crystal & space group & case & functional & remark & result \\
\hline
baddeleyite-type HfO$_{2}$ & - & Y$_{\mathrm{Hf}}$-Li$_{\mathrm{i}}$ pair, charge 0, atom: Y with 7 O at 2.16 to 2.38 Å, part of the defect & PBEsol ΔSCF on r2SCAN geometries & such values missed their lab check, which had only other elements & Y 3d core-level shift with respect to Y_Hf in the -1 charge state 0.31 eV \\
HfZrO4 & Pc & F on O's site next to Y on Hf's site, polar orthorhombic phase, Hf and Zr in alternate (001) planes, charge -2, on the O site with 2 Zr at 2.04 to 2.16 Å and 1 Hf at 2.13 Å, atom: Y with 7 O at 2.15 to 2.56 Å and 1 F at 2.35 Å, part of the defect & HSE06 ΔSCF on r2SCAN geometries & such values missed their lab check, which had only other elements & Y 3d core-level shift with respect to Y_Hf in the -1 charge state 0.08 eV \\
hexagonal La2O3 & P-3m1 & N on O's site next to Y on La's site, charge -1, on the O site with 6 La at 2.73 Å, atom: Y with 6 O at 2.24 to 2.83 Å and 1 N at 2.60 Å, part of the defect & HSE06 ΔSCF on r2SCAN geometries & such values missed their lab check, which had only other elements & Y 3d core-level shift with respect to Y_La in the 0 charge state -0.36 eV \\
AlN & - & Sc$_{\mathrm{Al}}$-Y$_{\mathrm{Al}}$ pair, charge 0, atom: Y with 5 N at 2.16 to 2.99 Å, part of the defect & r2SCAN ΔSCF & such values missed their lab check, which had only other elements & Y 3d core-level shift with respect to Y_Al in the 0 charge state -0.03 eV; initial-state contribution to the Y 3d core-level shift relative to substitutional Y on the Al site in charge state 0 -0.01 eV; final-state component of the Y 3d CLS (vs. Y_Al with q = 0) -0.02 eV \\
α-Al$_{2}$O$_{3}$ & - & Y$_{\mathrm{Al}}$-H$_{\mathrm{i}}$ pair, charge +1, atom: Y with 7 O at 2.04 to 3.06 Å, part of the defect & PBEsol ΔSCF on r2SCAN geometries & such values missed their lab check, which had only other elements & Y 3d core-level shift with respect to Y_Al in the 0 charge state 0.64 eV \\
zircon-type HfSiO$_{4}$ & - & Y$_{\mathrm{Hf}}$-V$_{\mathrm{O}}$ pair, charge +1, atom: Y with 7 O at 2.15 to 2.37 Å, part of the defect & PBEsol ΔSCF on r2SCAN geometries & such values missed their lab check, which had only other elements & Y 3d core-level shift with respect to Y_Hf in the -1 charge state 1.01 eV \\
cubic Y$_{2}$O$_{3}$ & Ia-3, No. 206 & N$_{\mathrm{O}}$-Si$_{\mathrm{Y}}$ pair, charge +2, on the Y site with 6 O at 2.25 to 2.33 Å, atom: Y with 5 O at 2.17 to 2.27 Å and 1 N at 2.41 Å, 2.4 Å from the defect & HSE06 ΔSCF on r2SCAN geometries & such values missed their lab check, which had only other elements & yttrium 3d core-electron binding energy minus its value at the same site in the defect-free lattice 0.48 eV; ΔE$_{B}$(Y 3d) relative to the perfect-crystal Y site average 0.45 eV \\
zircon (ZrSiO$_{4}$) & - & F$_{\mathrm{O}}$-Y$_{\mathrm{Zr}}$ pair, charge 0, atom: Y with 7 O at 2.16 to 2.40 Å and 1 F at 2.33 Å, part of the defect & r2SCAN ΔSCF & such values missed their lab check, which had only other elements & Y 3d core-level shift with respect to Y_Zr in the -1 charge state 0.58 eV; initial-state contribution to the Y 3d core-level shift relative to substitutional Y on the Zr site in charge state -1 0.58 eV; final-state component of the Y 3d CLS (vs. Y_Zr with q = -1) 0.00 eV \\
monoclinic ZrO$_{2}$ & P2$_{1}$/c, No. 14 & C$_{\mathrm{O}}$-Y$_{\mathrm{Zr}}$ pair, charge +3, on the O site with 3 Zr at 2.05 to 2.16 Å, atom: Y with 6 O at 2.12 to 2.30 Å, part of the defect & HSE06 ΔSCF on r2SCAN geometries & such values missed their lab check, which had only other elements & Y 3d core-level shift with respect to Y_Zr in the -1 charge state 1.22 eV \\